With HSE06 hybrid DFT, we obtain for Li substituting for Ga in Ca2Cu3Ga2 (space group C2/m) (1 in 8) (remark: doubtful: it includes the strain energy of another functional's geometry) a substitution energy E_sub of 0.95 eV.
Calculations on a (100) film of CsAgBr2 (about 10 Å thick) with DFT-LDA yield an electron affinity χ of 3.58 eV.